DFT results

compound; case; method; remark; result
β-Si3N4(0001) with 6.0 OH and 6.0 NH per nm²; etch step (*N)2(*NH)SiF + HF(g) → (*N)2SiF2···*NH2 (HF adding across the Si-N back bond (to *NH)), 1.50 nm² cell; HSE06-D3(BJ)//r2SCAN+rVV10 with a CCSD(T) cluster correction; "r2SCAN+rVV10 missed its lab check on barriers; the surface is metastable, as it has a lower form"; "intrinsic activation barrier (referenced to the adsorbed reactants) 1.31 eV; E(TS) − E(separated reactants) 0.96 eV; backward barrier 0.51 eV"
amorphous Al2O3 with 7.2 OH per 100 Å² of surface; reaction AlMe3 → AlMe2* + Me* (AlMe3 = trimethylaluminium), A = 1.11 nm² per cell; HSE06-D3(BJ)//r2SCAN+rVV10; "r2SCAN+rVV10 missed its lab check on barriers; includes a surface proton's move; one patch of a glass that a learned potential made; other bonds change too; the slab has a lower form"; ΔE‡ (from the adsorbed state) 0.61 eV
hydroxylated α-cristobalite SiO2(101) (single silanols, 4.9 OH/nm²); "reaction O-SiH2I* + NH2 → O-SiHI* + NH3 (hydrogen abstraction by a radical; following O-H* + SiH2I2 → O-SiH2I* + HI; the grafted Si is bonded to one O of the surface), in-plane supercell area of 1.63 nm²"; HSE06-D3(BJ)//r2SCAN+rVV10; "not checked against measurements; depends by tenths of an eV on whether the radical is hydrogen-bonded; depends on whether the radical takes a hydrogen bond"; "transition-state energy above the adsorbed reactants 0.11 eV; ΔE‡ relative to separated reactants -0.48 eV; reverse activation barrier Ea,r with respect to the adsorbed products 1.16 eV; overall activation energy (maximum energy increase from any state to any later state, including desorption) 0.67 eV"
AlN(0001), with NH2 on three in four of the top Al atoms and NH3 on the rest; reaction N-H* + Ru(EtCp)(NC4H4) → N-Ru(NC4H4)* + EtCpH (Ru(EtCp)(NC4H4) = (ethylcyclopentadienyl)(pyrrolyl)ruthenium), 1.00 nm² cell; rev-vdW-DF2//r2SCAN+rVV10; "r2SCAN+rVV10 missed its lab check on barriers; a higher saddle may lie on the way; a lower path may exist; crowded by its periodic images; the polar slab has an unscreened field"; "ΔE‡ (from the adsorbed state) 2.56 eV; apparent barrier (transition state vs. separated reactants) 1.85 eV"
Cu2O(100) with 5.6 bridging OH/nm² (model of native copper oxide); reaction HfCl4 → HfCl3* + Cl* (with one of the surface's OH pulled off it and onto the Hf), A = 1.43 nm² per cell; rev-vdW-DF2//r2SCAN+rVV10; "r2SCAN+rVV10 missed its lab check on barriers; a lower path may exist"; "ΔE‡ (from the adsorbed state) 0.54 eV; apparent barrier (transition state vs. separated reactants) -0.81 eV"
2×1-reconstructed Si(100) with both atoms of each dimer terminated by one H apiece; reaction Ge2H6 → GeH2(GeH3)* + H* (opening one of the surface's Si-Si bonds), A = 1.18 nm² per cell; HSE06-D3(BJ)//r2SCAN+rVV10; r2SCAN+rVV10 missed its lab check on barriers; "ΔE‡ (from the adsorbed state) 2.23 eV; apparent barrier (transition state vs. separated reactants) 1.69 eV"
Ir(111) with 1.0 Cl per nm² on its terrace; etch step *IrCl3 + *Cl → IrCl4(g) (the Ir is an adatom, and takes Cl from the terrace), 1.02 nm² cell; RPBE//r2SCAN+rVV10; not checked against measurements; "forward activation energy 0.55 eV; reverse barrier height referenced to the adsorbed products 0.30 eV"
amorphous SiO2 with one OH group to six Si (modelled as Si36O75H6); reaction Si-OH + HCl → Si-Cl + H2O of one molecule with one Si-OH bond, at the bond with the lowest transition state found; rev-vdW-DF2 on r2SCAN+rVV10 geometries; "barely checked against measurements; the glass is a bond-switching model; probably about 0.2 eV too low, to judge by coupled cluster on molecules"; activation energy Ea from the lowest-energy pre-reaction state at the bond 0.87 eV
2×1-reconstructed clean Si(001); "reaction SiH3Cl(g) → SiH2Cl* + H* (dissociative adsorption; SiH2Cl goes to the Ge atom and H to the Si atom) at the two atoms of one dimer (bare Si and bare Ge), A = 2.36 nm² per surface cell"; RPBE//r2SCAN+rVV10; r2SCAN+rVV10 missed its lab check on barriers; "transition-state energy relative to the adsorbed state 0.36 eV; apparent activation energy (TS relative to the separated reactants) 0.36 eV; reverse activation barrier Ea(rev) 1.61 eV"
amorphous InGaZnO4 with 6.9 OH per 100 Å² of surface; reaction OH* + BuSH → SBu* + H2O (BuSH = butanethiol), A = 1.16 nm² per cell; HSE06-D3(BJ)//r2SCAN+rVV10; "r2SCAN+rVV10 missed its lab check on barriers; one patch of a glass that a learned potential made; the slab has a lower form"; "ΔE‡ (from the adsorbed state) 0.31 eV; apparent barrier (transition state vs. separated reactants) -0.67 eV"
clean amorphous HfO2; reaction Hf(NMe2)4 → Hf(NMe2)3* + NMe2* (Hf(NMe2)4 = tetrakis(dimethylamido)hafnium), A = 1.19 nm² per cell; optB88-vdW//r2SCAN+rVV10; "r2SCAN+rVV10 missed its lab check on barriers; one patch of a glass that a learned potential made; other bonds change too; the adsorbed molecule has a nearly broken bond"; ΔE‡ (from the adsorbed state) 0.34 eV
(110) face of molybdenum with 0.5 monolayer of atomic oxygen in a (2×1) superstructure on threefold-coordinated hollow sites; reaction N2H4 → NHNH2* + H* (dissociative adsorption), A = 1.12 nm² per surface cell; r2SCAN+rVV10; this method missed its lab check on barriers; "transition-state energy relative to the adsorbed state 0.64 eV; apparent activation energy (TS relative to the separated reactants) -1.08 eV; reverse activation barrier Ea(rev) 0.77 eV"
clean (10-10) facet of GaN; etch step SF4(g) → F (on 1 Ga) + SF3 (on 1 Ga and 1 N) (SF4 breaking its S-F bond), simulation cell of 0.99 nm²; r2SCAN+rVV10; "not checked against measurements; no saddle was found"; energy barrier measured from the path's initial state 0.00 eV
otherwise H-covered Ge(110); reaction H2O(g) → OH* + H* (dissociative adsorption) at two bonded surface atoms (bare Ge and bare Ge), 1.36 nm² cell; HSE06-D3(BJ)//r2SCAN+rVV10 with a CCSD(T) cluster correction; r2SCAN+rVV10 missed its lab check on barriers; "transition-state energy relative to the adsorbed state 1.22 eV; apparent activation energy (TS relative to the separated reactants) 0.59 eV; reverse activation barrier Ea(rev) 2.00 eV"
hydroxylated MgO(111) with 13.1 bridging OH per nm²; reaction OH* + MeSO3H → O3SMe* + H2O (surface group's replacement), A = 0.91 nm² per surface cell; HSE06-D3(BJ)//r2SCAN+rVV10; "not checked against measurements; a higher saddle may lie on the way; a lower path may exist; the saddle covers only a later part of the step; the saddle may be that of another motion"; "activation barrier from the start of the path 0.88 eV; apparent activation energy (TS relative to the separated reactants) -0.92 eV; Ea,rev (from an intermediate) 0.99 eV"
bare Ru(0001) surface; "reaction OMe* → O* + CH3* (ligand's decomposition on a metal; following MeOH → OMe* + H), A = 1.01 nm² per surface cell"; r2SCAN+rVV10; -; "activation energy barrier (Ea) 1.35 eV; reverse activation barrier Ea(rev) 2.36 eV"